Si(110), with one H on each top Si atom, one impact of a neutral 25 eV Ar atom, incident along the normal, on a line that passes 1.30 Å from H 1.2 Å above the top and 1.31 Å from Si at the top, slab at 0 K, depths below the host's highest atom, negative above it | r2SCAN molecular dynamics (remark: one trajectory, not a mean) | E_kin,proj(t = 1.2 fs): 25.01 eV | E_kin,proj(t = 7.1 fs): 24.88 eV | E_kin,proj(t = 13.1 fs): 24.07 eV | E_kin,proj(t = 19.2 fs): 21.86 eV | E_kin,proj(t = 25.9 fs): 18.02 eV | E_kin,proj(t = 34.1 fs): 12.96 eV